DFT results

Compound & Symmetry & Method & Remark & net magnetic moment μ [μB/atom] \\
\hline
MgCoP$_4$O$_{12}$ & C2/c, monoclinic & r2SCAN+U & - & 0.00 \\
NbMn intermetallic & Pm-3m, cubic & r²SCAN & - & 0.00 \\
niobium selenide NbSe & P-6m2, hexagonal & r2SCAN+rVV10 & - & 0.00 \\
strontium copper titanium oxide Sr$_7$Cu$_{16}$TiO$_{24}$ & C2, monoclinic & r2SCAN+U & the magnetic order is undecided & 0.04 \\
CaGeSe$_2$ & R-3m, rhombohedral & r2SCAN+rVV10 & - & 0.00 \\
magnesium mercury sulfide Mg$_3$Hg$_2$S$_5$ & I-4m2, tetragonal & r2SCAN+rVV10 & - & 0.00 \\
rubidium cadmium bromide RbCdBr$_3$ & C2/c, monoclinic & r2SCAN+rVV10 & - & 0.00 \\
Li$_{16}$Mn$_7$ZrTe$_8$O$_{48}$ & R3, rhombohedral & r2SCAN+U & - & 0.26 \\
FeCoGa$_4$ intermetallic & I4/mmm, tetragonal & r²SCAN & - & 0.09 \\
sinoite (Si$_2$ON$_2$) & - & r²SCAN & - & 0.00 \\
Ba$_3$MgTl intermetallic & Pmc2$_1$, orthorhombic & r2SCAN+rVV10 & - & 0.07 \\
LiVMoO6 & P21/m & HSE06 & - & 0.00 \\
thorium palladium germanide Th$_3$Pd$_2$Ge$_4$ & C2/m, monoclinic & r²SCAN & - & 0.00 \\
Gd$_2$Ge$_2$O$_7$ & P1, triclinic & r²SCAN & the magnetic order is undecided & 0.00 \\
CsZn4(BO3)3 & P2/c & r²SCAN & - & 0.00 \\
Mg2TeSe & R3m & HSE06+D3 & - & 0.00 \\